DFT results

Crystal	Space group	System	Functional	Remark	Result
Mo-Pd-Pt compound Mo$_{4}$Pd$_{5}$Pt$_{3}$	C2, no. 5	-	SevenNet-0 (machine-learned potential)	-	Γ-point frequency of the computational cell's topmost phonon branch 194.6 cm^-1; alloy formation enthalpy from the Immm parent compounds MoPt$_{2}$ and MoPd$_{2}$ -41.99 meV per atom
Fr-K-Au-Bi compound FrK$_{2}$Au$_{3}$Bi$_{2}$	R$\bar{3}$m, no. 166	-	GAM	-	E$_{form}$ -0.3 eV/atom
La-Fe compound LaFe	P6$_{3}$/mmc, no. 194	neutral Fe-site vacancy (site 2 of 2), 32-atom supercell, Fe-rich conditions	SevenNet-l3i5 (machine-learned potential)	doubtful: it relaxed to a cell whose proportions differ from the given one's by over 8%	defect formation enthalpy ΔH$_{f}$ 1.0 eV
CaRuRhAs2	I-4m2	(100) surface, 6.1 Å film	LDA	-	WF 4.3 eV